Calculated properties

Task: estimate the ωB97M-V//r2SCAN+rVV10 result for AlMe2Cl adsorbed on GaN(10-10), with one F on each top Ga and one H on each top N (coverage 1.01 per nm², intact) (remark: not checked against measurements; at best metastable, as a reacted form is lower in r2SCAN+rVV10).
Answer: adsorption energy (against half a free [AlMe2Cl]2 molecule) -0.73 eV

Q: What does HSE06-D3(BJ) on r2SCAN+rVV10 geometries give for one CO molecule on free-standing graphene with a six-atom hole (one ring) whose 6 rim atoms each carry one H (remark: r2SCAN+rVV10 missed its lab check on the few such cases measured)?
A: The adsorption energy (in its physisorption well, negative if bound) is -0.195 eV.

Q: What does r2SCAN+rVV10 give for AlMe2Cl adsorbed on α-quartz SiO2(0001) with 9.7 geminal silanols per nm² (non-dissociative adsorption, θ = 0.70 nm⁻²) (remark: this method missed its lab check)?
A: The adsorption energy (against half a free [AlMe2Cl]2 molecule) is -0.62 eV.

Task: estimate the HSE06-D3(BJ) on r2SCAN+rVV10 geometries result for one NH3 molecule on free-standing monolayer h-BN with a triangular nine-atom hole (six B and three N) whose 9 rim atoms each carry one H (remark: r2SCAN+rVV10 missed its lab check on the few such cases measured).
Answer: adsorption energy (in its physisorption well, negative if bound) -0.440 eV

Q: What does r2SCAN+rVV10 give for AlMe2Cl on H-terminated Ge(100)-(2×1) with one H per dimer atom (non-dissociative adsorption, θ = 0.78 nm⁻²) (remark: not checked against measurements)?
A: The adsorption energy (against half a free [AlMe2Cl]2 molecule) is 0.04 eV.

Task: estimate the ωB97M-V//r2SCAN+rVV10 result for AlCl3 adsorbed on AlN(10-10), with one OH on each top Al and one H on each top N (coverage 1.08 per nm², intact) (remark: not checked against measurements; the surface is metastable, as it has a lower form; a bond of the surface opens).
Answer: adsorption energy (against half a free Al2Cl6 molecule) -1.52 eV

Q: What does RPBE-D3//r2SCAN+rVV10 give for AlMe2Cl on Cl-terminated Si(100)-(2×1) with one Cl per dimer atom (non-dissociative adsorption, θ = 0.85 nm⁻²) (remark: not checked against measurements; at best metastable, as a reacted form is lower in r2SCAN+rVV10)?
A: The adsorption energy (against half a free [AlMe2Cl]2 molecule) is 0.27 eV.